Computed values

ωB97M-V//ωB97X-D3(BJ) gives the gas-phase reaction Si(CH3)3(NHSi(CH3)3) + Si(OH)3(Si(OH)3) → Si(CH3)3(Si(OH)3) + Si(CH3)3(NHSi(OH)3) (second reactant: a molecular model of an oxygen vacancy, which is an Si-Si bond; surface modeled: silica) (remark: not checked against measurements) a reaction enthalpy ΔHr (298 K) of -16.8 kJ mol⁻¹, a Gibbs free energy of the products relative to the reactants at 100 °C and 1 bar of -24.4 kJ mol⁻¹, a Gibbs free energy of the products relative to the reactants at 200 °C and 1 bar of -26.1 kJ mol⁻¹, a Gibbs free energy of the products relative to the reactants at 300 °C and 1 bar of -27.8 kJ mol⁻¹ and a Gibbs free energy of the products relative to the reactants at 400 °C and 1 bar of -29.4 kJ mol⁻¹.